## the transition state of the gas-phase protolysis RuCl4 + N2H4 → Ru(NH2NH)Cl3 + HCl, singlet path
ωB97X-D3(BJ) results
remark: spin-contaminated
breaking Ru–Cl bond length: 2.53 Å
Ru-Cl Mayer bond order (breaking bond): 0.51
breaking H–N bond length: 1.41 Å
H-N Mayer bond order (breaking bond): 0.25
forming Ru–N bond length: 1.98 Å
Mayer bond order of the developing ruthenium–nitrogen bond: 1.37

## gas-phase conversion of RuF5 to RuClF4 via protonolysis by HCl with release of HF
ωB97X-D3(BJ) results
interatomic distance R(Ru-Cl) of the newly created bond in the first product: 2.14 Å
Mayer bond order of the new Ru-Cl bond in the first product: 1.23
Ru Hirshfeld charge (first product): 0.91 e
H-F distance (new bond, second product): 0.93 Å
Mayer bond order of the second product's new hydrogen–fluorine bond: 0.97

## the transition state of the gas-phase protolysis RuCl4 + (CH3)2NNH2 → Ru(CH3N(CH3)NH)Cl3 + HCl, singlet path
ωB97X-D3(BJ) results
breaking Ru–Cl bond length: 2.55 Å
Ru-Cl Mayer bond order (breaking bond): 0.50
breaking H–N bond length: 1.43 Å
H-N Mayer bond order (breaking bond): 0.23
forming Ru–N bond length: 1.98 Å
Mayer bond order of the developing ruthenium–nitrogen bond: 1.31

## gas-phase protolysis Ru(CH3)Cp(CO)2 + HCl → Ru(CH3)Cl(CO)2 + CpH
ωB97X-D3(BJ) results
interatomic distance R(Ru-Cl) of the newly created bond in the first product: 2.27 Å
Mayer bond order of the new Ru-Cl bond in the first product: 0.85
Ru Hirshfeld charge (first product): 0.41 e
H-C distance (new bond, second product): 1.11 Å
Mayer bond order of the second product's new hydrogen–carbon bond: 0.92